DFT results

formula; space group; system; method; remark; net spin on the atom (in its Voronoi cell) [electrons]
alpha-quartz SiO2; P3221; Ge on Si's site next to P on Si's site, charge 0, spin 1/2, about C1 symmetry, nucleus: P with 4 O at 1.49 to 1.55 Å, part of the defect, 3.17 Å from the atom with the most spin; DD-PBE0 on HSE06 geometries; this charge is never the stable one; 0.006
Si-I; -; substitutional Mn (Mn_{Si}), charge 0, spin 3/2, about C3v symmetry, nucleus: Si with 4 Si at 2.35 to 2.37 Å, 3.84 Å from the atom with the most spin, mean of 6 alike; DD-PBE0 on HSE06 geometries; may be spin-contaminated; -0.014